Calculated properties

When a Pt atom (bonded to 5 C, and to O of the surface) of intact adsorbed Pt(MeCp)Me3 on Ru(0001), with a quarter layer of O in hcp hollows (2×2) (coverage 0.99 per nm²) is calculated with r2SCAN ΔSCF on r2SCAN+rVV10 geometries (remark: its lab check passed, but had no case like this; partly dissociated, with a bond stretched by over 18%; its calibration, in a metal, may not carry over; less sure for a transition metal in a compound), the platinum 4f7/2 electron binding energy below the Fermi level after calibration against a single experimental peak is 73.09 eV. When a surface Pt atom (bonded to 9 Pt, and to N of the adsorbate; 0.2 Å above the adsorbate-free surface's top heavy atom; one of 2 alike) beside the adsorbed product of the step SiMe3(NMe2) → SiMe3* + NMe2* on adsorbate-free Pt (111) facet (θ = 0.94 nm⁻²) is calculated with RPBE ΔSCF on r2SCAN+rVV10 geometries (remark: its lab check passed, but had no case like this; the program warned about the relaxation's electronic state; the product may have lower forms), the platinum 4f7/2 electron binding energy below the Fermi level after calibration against a single experimental peak is 71.27 eV and the ΔE_B(Pt 4f7/2) relative to the substrate line is 0.21 eV. We ran PBEsol ΔSCF on r2SCAN+rVV10 geometries on a Pt atom (in C2H6Pt; bonded to 2 C, and to 2 Si of the surface) of reacted Pt(MeCp)Me3 (split into C8H13Pt (on Si) and CH3 (on Si)) on p(2×2) asymmetric-dimer reconstruction of clean Si(100) (θ = 0.85 nm⁻²) (remark: its lab check passed, but had no case like this; its calibration, in a metal, may not carry over; other products may be lower; less sure for a transition metal in a compound) and found that its Pt 4f7/2 BE (vs. E_vac of the adsorbate-free surface, one-point calibration to experiment) is 77.42 eV. When a Pt atom (bonded to 4 C, and to Ti of the surface) of intact adsorbed Pt(MeCp)Me3 on clean TiN(100) surface (θ = 0.86 nm⁻²) is calculated with r2SCAN ΔSCF on r2SCAN+rVV10 geometries (remark: its lab check passed, but had no case like this; partly dissociated, with a bond stretched by over 18%; its calibration, in a metal, may not carry over; less sure for a transition metal in a compound), the platinum 4f7/2 electron binding energy below the Fermi level after calibration against a single experimental peak is 72.81 eV. When a Pt atom (in C8H12Pt; bonded to 3 C, and to Al and 2 Ru of the surface) of reacted Pt(MeCp)Me3 (split into C8H12Pt (on Al and Ru), CH3 (on Al and Ru) and H (on Ru)) on clean RuAl(110) surface (θ = 1.00 nm⁻²) is calculated with PBEsol ΔSCF on r2SCAN+rVV10 geometries (remark: its lab check passed, but had no case like this; its calibration, in a metal, may not carry over; other products may be lower; less sure for a transition metal in a compound), the platinum 4f7/2 electron binding energy below the Fermi level after calibration against a single experimental peak is 71.96 eV. When a Pt atom (bonded to 6 C) of intact adsorbed Pt(MeCp)Me3 on bare Ir(111) (coverage 0.98 per nm²) is calculated with PBEsol ΔSCF on r2SCAN+rVV10 geometries (remark: its lab check passed, but had no case like this; its calibration, in a metal, may not carry over; a charge-transfer final state, so the main line may lie higher; less sure for a transition metal in a compound), the platinum 4f7/2 electron binding energy below the Fermi level after calibration against a single experimental peak is 72.95 eV. When a Pt atom (bonded to 4 C, and to Si of the surface) of intact adsorbed Pt(MeCp)Me3 on bare, unpassivated NiSi(010) (space group No. 62, Pnma setting, b shortest) (θ = 0.89 nm⁻²) is calculated with r2SCAN ΔSCF on r2SCAN+rVV10 geometries (remark: its lab check passed, but had no case like this; the thin slab distorts; the surface is metastable, as it has a lower form; partly dissociated, with a bond stretched by over 18%; its calibration, in a metal, may not carry over; at best metastable, as a reacted form is lower; less sure for a transition metal in a compound), the platinum 4f7/2 electron binding energy below the Fermi level after calibration against a single experimental peak is 73.07 eV.